formula & symmetry & functional & remark & result \\
\hline
TaMo$_3$Au$_2$ & #38 & r2SCAN & - & lattice parameter along the a axis 3.342 Å; unit-cell edge length b 4.325 Å; lattice constant c 13.66 Å; crystallographic density D$_x$ 14.51 g cm⁻³; average nearest-neighbor distance 2.733 Å \\
ordered Cd$_{0.2}$Zn$_{0.8}$S$_{0.6}$Te$_{0.4}$ & #44 & HSE06 & - & min. optical phonon freq. at Γ (imag. as negative) 38.75 cm^-1 \\
CaBi$_2$ & #63 & HSE06 & without LO-TO splitting & ω$_{max}$(Γ) 169 cm^-1 \\
Sc$_2$PdAu & #225 & PET-OMat-S (machine-learned potential) & - & ΔH$_f$ -0.8 eV atom⁻¹ \\